Computed values

Q: What does harmonic transition-state theory on optB88-vdW//rev-vdW-DF2 give for the reaction Ru(tmm)* → Ru* + tmm* on Ru(0001) (tmm: trimethylenemethane) (remark: the same calculation in rev-vdW-DF2 missed its lab check on barriers)?
A: The log10 of the forward rate constant in s⁻¹ (200 °C) is 8.2, the log10 of the forward rate constant in s⁻¹ (300 °C) is 9.0, the log10 of the forward rate constant in s⁻¹ (400 °C) is 9.5 and the log10 of the backward rate constant in s⁻¹ (300 °C, per site at unit coverages) is 5.7.

Q: What does r2SCAN give for an O atom (bonded to 1 In, 1 Ga and 1 Zn; 3.72 Å from the defect) at an O vacancy (charge 0; the missing O was bonded to 1 In, 1 Ga and 1 Zn; nearest metals Zn at 1.6 Å, Ga at 1.9 Å, In at 1.9 Å, Ga at 2.6 Å and Ga at 3.0 Å) in non-crystalline InGaZnO4 (remark: not checked against measurements; a learned potential made the glass; with the core hole its sign may differ)?
A: The initial-state O 1s binding-energy shift (relative to its element's mean in the defect-free film) is -0.60 eV and the initial-state O 1s binding-energy shift (relative to the same atom without the defect) is -0.09 eV.

Q: What does PBEsol ΔSCF on r²SCAN+rVV10 geometries give for a C atom (in C9H24HfN3; bonded to 3 H and N; one of 3 alike) of the adsorbed product of the step O-H* + Hf(NEtMe)4 → O-Hf(NEtMe)3* + HNEtMe on hydroxylated monoclinic HfO2(001), with 7.6 bridging OH per nm² (coverage 0.95 per nm²) (remark: its lab check passed, but had no case like this; the product may have lower forms)?
A: The core-level C 1s binding energy (from the vacuum level of the adsorbate-free surface, calibrated to one measured line) is 290.03 eV.

Task: estimate the transition-state theory on HSE06-D3(BJ)//r²SCAN+rVV10 result for the reaction O-H* + Y(MeCp)3 → O-Y(MeCp)2* + MeCpH (first ligand exchange) on α-cristobalite SiO2(101) with single silanols (one OH per surface Si) at 4.9 per nm² (1.63 nm² supercell) (remark: r2SCAN+rVV10 missed its lab check on barriers).
Answer: log10 of the rate constant of crossing the barrier in s⁻¹ (from the adsorbed state, 100 °C) 5.9, log10 of the rate constant of crossing the barrier in s⁻¹ (from the adsorbed state, 200 °C) 7.4, log10 of the rate constant of crossing the barrier in s⁻¹ (from the adsorbed state, 300 °C) 8.3 and log10 of the rate constant of crossing the barrier in s⁻¹ (from the adsorbed state, 400 °C) 8.9

Task: estimate the r²SCAN on HSE06 geometries result for interstitial Co in Si (charge +1, spin 1, about Td symmetry, nucleus: Co with 10 Si at 2.42 to 2.74 Å, part of the defect and with the most spin) (remark: transition-metal guests' couplings missed their lab check; the orbital term is left out, and may be large; in a test radical the isotropic part was over 25% off the all-electron value).
Answer: isotropic ⁵⁹Co hyperfine coupling a -92.0 MHz and axial ⁵⁹Co hyperfine coupling b (A∥ = a + 2b) 0.00 MHz

Task: estimate the optB88-vdW//rev-vdW-DF2 result for the surface reaction SiH3OC(CH3)(CHC(CH3)(O))_ads → acac_ads + SiH3_ads on Ni(111) (acac: acetylacetonate) (remark: the same calculation in rev-vdW-DF2 missed its lab check; the path may rise further; it probably has a faster way to split; only an estimate, as no saddle converged).
Answer: energy of the transition state relative to the gas-phase reactant -0.74 eV

Q: What does r²SCAN+rVV10 give for the reaction SiMe3(NEt2) → SiMe3* + NEt2* (SiMe3(NEt2) = (diethylamino)trimethylsilane) on Mo(110) (clean surface) (surface cell area 1.12 nm²) (remark: this method missed its lab check on barriers)?
A: The activation barrier (from the adsorbed state) is 0.55 eV and the transition-state energy (relative to the separated reactants) is -0.63 eV.

Q: What does r²SCAN+rVV10 give for the band of the symmetric N-H stretch of weakly hydrogen-bonded NH2 bonded to Si (2 modes per cell) at the reacting site before the step N-H* + SiMe3Cl → N-SiMe3* + HCl on β-Si3N4(0001) with 6.0 NH2 and 6.0 NH per nm² (1.5 nm² cell)?
A: The mean length of the stretching bonds is 1.011 Å, the Cartesian force constant between the bond's two atoms (along the bond) is 41.8 eV/Å² and the hydrogen-bond length from H to N is 2.24 Å.